Simulation summary

Q: What does DD-PBE0 on HSE06 geometries give for the O-Si pair (O_i–Si_Hf) in o-HfO2 in Pca2_1, no. 29 (charge -1, spin 1/2, about C1 symmetry, nucleus: O with 1 Si at 1.77 Å and 2 Hf at 2.15 to 2.34 Å, 2.48 Å from the atom with the most spin) (remark: this charge is never the stable one; the electron may be partly the host's own)?
A: The isotropic ¹⁷O hyperfine coupling a is -11.6 MHz, the axial ¹⁷O hyperfine coupling b (A∥ = a + 2b) is -6.02 MHz, the quadrupole coupling eQVzz/h of ¹⁷O is -4.24 MHz and the net spin on the atom (in its Voronoi cell) is 0.034 electrons.

Q: What does PBEsol on rescaled r2SCAN geometries give for a freestanding 3.08 nm thick membrane with (100) surface orientation, made of TaN in Fm-3m, no. 225 (14 atomic layers) (remark: this method missed its lab check on elements' work functions; partly reconstructed from the ideal cut)?
A: The work function is 3.23 eV.

Task: estimate the DLPNO-CCSD(T)/CBS//B3LYP-D4 plus ωB97M-V/SMD solvation result for silicon–oxygen bond rupture in a cluster model of P2O5–SiO2 glass, Si(OH)3-OPO(OH)2, on reaction with HF in aqueous media (3 further explicit waters, etchant at 1 mol/L, associative path) (remark: this method missed its lab check).
Answer: Gibbs energy of the intermediate relative to the separated reactants (adduct, 25 °C) -15.6 kJ/mol

Task: estimate the rev-vdW-DF2 result for a bilayer of BiTeCl (Te-Bi-Cl from the bottom) sliding from AbC AcB to AbC BaC stacking (sites lettered from the bottom, anions in capitals) (remark: not checked against measurements; sensitive to the choice of valence shells).
Answer: interlayer binding energy (in AbC BaC stacking) 13.81 meV/Å², sliding barrier (out of AbC BaC stacking) 24.53 meV per unit cell, sliding barrier per area (out of AbC BaC stacking) 1.568 meV/Å², sliding barrier (out of AbC AcB stacking) 18.19 meV per unit cell and peak interlayer shear stress (out of AbC BaC stacking) 319 MPa

Task: estimate the HSE result for Mn on the Si site (Mn_Si) in sinoite (Si2N2O) (charge 0, spin 3/2, about C1 symmetry, nucleus: Si with 1 O at 1.62 Å and 3 N at 1.72 to 1.73 Å, 3.13 Å from the atom with the most spin).
Answer: net spin on the atom (in its Voronoi cell) 0.010 electrons, net s spin on the atom (in its PAW sphere) 0.003 electrons, net p spin on the atom (in its PAW sphere) 0.005 electrons and net d spin on the atom (in its PAW sphere) 0.002 electrons

Task: estimate the DD-PBE0 on HSE06 geometries result for Sr on Zr's site next to a vacancy of O in monoclinic ZrO2 in P21/c (charge -1, spin 1/2, on the O site with 3 Zr at a mean 2.09 Å, about C1 symmetry, nucleus: Sr with 6 O at 2.29 to 2.53 Å, part of the defect, 3.78 Å from the atom with the most spin) (remark: the isotropic part lacks core polarization).
Answer: isotropic ⁸⁷Sr hyperfine coupling a -54.3 MHz and axial ⁸⁷Sr hyperfine coupling b (A∥ = a + 2b) -6.06 MHz

Q: What does CCSD(T)//ωB97X-D3(BJ) give for gaseous InMe2(dmp) (name: (3-dimethylaminopropyl)dimethylindium (DADI)) (remark: not checked against measurements)?
A: The vertical ionization energy is 8.08 eV and the adiabatic ionization energy is 7.09 eV.

Q: What does r2SCAN on HSE06 geometries give for Nb on the Al site (Nb_Al) in alpha-Al2O3 (charge +1, spin 1/2, about C1 symmetry, nucleus: Al with 6 O at 1.84 to 1.99 Å, 3.54 Å from the atom with the most spin) (remark: the isotropic part lacks core polarization)?
A: The isotropic ²⁷Al hyperfine coupling a is 21.5 MHz and the axial ²⁷Al hyperfine coupling b (A∥ = a + 2b) is 1.61 MHz.

Task: estimate the HSE result for Ge on the La site (Ge_La) in A-type La2O3 (net spin 0 μB at charge +1 and 1 μB at charge 0) (remark: one charge is never the lowest (negative U); the host also self-traps holes; such energies were too low in their lab check).
Answer: vertical emission energy if radiative (hole capture at charge 0) 2.02 eV

Q: What does HISS give for C on Si's site in beta-Si3N4 in P63/m (net spin 1 μB at charge -1 and 0 μB at charge -2) (remark: one charge is never the lowest (negative U); this method missed its lab check)?
A: The transition level above valence band (-1/-2) is 4.83 eV and the transition level below conduction band (-1/-2) is 1.79 eV.

Q: What does r²SCAN give for Rh on the C site (Rh_C) in W2C in P-31m, no. 162 (the lowest of the inequivalent sites) (remark: not checked against measurements)?
A: The solution energy (against bulk Rh and diamond) is 4.16 eV.

Q: What does PBE0-D3(BJ)/SMD//B3LYP-D4 give for the aqueous cleavage of the Ge-Ge bond of GeH2-Ge on an edge of a ten-atom cage cut from germanium and capped with H, as on a (100) face (a cluster model of germanium) by OH⁻ (3 further explicit waters, etchant at 1 mol/L, direct path with no adduct) (remark: this method missed its lab check; the change with temperature is unreliable; ωB97M-V's barriers for Ge and SiGe are far above those from measured etch rates)?
A: The log10 of the Eyring rate per bond in s⁻¹ (80 °C, 1 mol/L of etchant) is -5.6.

Task: estimate the optB86b-vdW on r2SCAN geometries result for Si on the Al site (Si_Al) in RhAl in Pm-3m, no. 221 (remark: not checked against measurements).
Answer: solution energy (against bulk Si and bulk Al) 1.04 eV

Q: What does PBEsol ΔSCF on r2SCAN+rVV10 geometries give for a Ru atom (bonded to H and 6 C, and to 3 Ru of the surface) of intact adsorbed RuCp2 on clean (0001) surface of ruthenium (coverage 0.99 per nm²) (remark: not checked against measurements; partly dissociated, with a bond stretched by over 18%; less sure for a transition metal in a compound)?
A: The core-level Ru 3d5/2 binding-energy shift (relative to Ru bonded to 10 C in gaseous RuCp2, after adding the adsorbate-free surface's work function) is -0.66 eV.

Q: What does rev-vdW-DF2 give for the band of the symmetric Al-C stretch of CH3 bonded to Al (one mode per cell) at the reacting site after the step O-SiMe3* + AlMe3 → O-AlMe2* + SiMe4 (earlier: SiMe3(NMe2) binds at O-H and loses NMe2 as HNMe2) on (101)-oriented alpha-cristobalite SiO2 with 4.9 Q3 Si-OH surface sites per nm² (1.6 nm² cell) (remark: not checked against measurements; the product may have lower forms; less sure, as it couples to atoms that were held)?
A: The infrared intensity (per cell, field normal to the surface) is 9.8 km/mol.

Task: estimate the HISS result for an As dangling bond (backed by one As, one Ga and one In) with added OH near the interface of Al2O3 on As-terminated In0.5Ga0.5As(001) (1.3 Å into the In0.5Ga0.5As from interface 2, the lower As-terminated (001) face of In0.5Ga0.5As against Al2O3) (remark: one site in one model; the site was built around H, so may be tight; a lower structure may be missing; the passivant doesn't stay bonded at the defect; the defect moves or rebonds away from this site; its depth differs with its charge; not checked against measurements).
Answer: passivation reaction energy (negative if exothermic) exchanging atoms with O2 molecules and H2 molecules (Fermi level at mid-gap of In0.5Ga0.5As) -3.07 eV and passivation reaction energy (negative if exothermic) from H2O, releasing 1/2 H2 (Fermi level at mid-gap of In0.5Ga0.5As) -0.31 eV